gas-phase reaction CoHF → Co + HF | PBE0-D3(BJ) | size of the imaginary frequency along the reaction coordinate at the transition state 1144 cm^-1 | Co-H distance of the breaking bond at the TS 1.582 Å | Co-F distance of the breaking bond at the TS 1.918 Å | transition-state F-H bond length (bond being formed) 1.331 Å